First-principles data

We ran DD-RSH-CAM on C7H6P2 (space group P21) and found that its calculated direct band gap is 4.422 eV.
We ran r2SCAN on GeSi13 (space group Cm) and found that its calculated electronic band gap is 0.77 eV.
We ran r2SCAN+D3(BJ) on Nb2MoWSe8 (space group Pm) (+2% biaxial strain in the (001) plane, other dimensions held) and found that its elastic strain energy is 11.20 meV/atom and its mean in-plane stress σ∥ (positive = tensile) is 4.170 GPa.
When Al2Ru7 (space group P-3m1) is calculated with PET-OMat-S (machine-learned potential) (remark: without LO-TO splitting), the top zone-centre optical mode is 365 cm^-1.
We ran HSE06 on In2Al5P7 (space group R3m) and found that its calculated direct band gap is 2.754 eV.
We ran r2SCAN on Co3AlS4 (space group I-42m) and found that its mean density of states in a window of roughly ±0.2 eV centred on EF is 0.433 states/eV per atom, its spin polarization near EF is -99.96 % and its largest atomic spin magnetic moment is 2.330 Bohr magnetons.
When Mn3Se4 (space group P63/m) (spins alternating (0001) planes) is calculated with HSE06, the calculated electronic band gap is 0.00 eV.
We ran PBEsol on Ta8V (space group I4/mmm) (on the lattice of VMo8) and found that its calculated electronic band gap is 0.00 eV.